Computed values

Crystal; Case; Method; Remark; ΔM_spin of the FM slab upon adsorption [μB per molecule]
pristine (0001) facet of Co; ordered monolayer of the carboxylic acid C7H6O2 (R-COOH → RCOO* + ½ H2, R = phenyl), 1-molecule cell, 3.17 molecules/nm²; rev-vdW-DF2; "not checked against measurements; uncertain by about 0.2 μB"; -0.1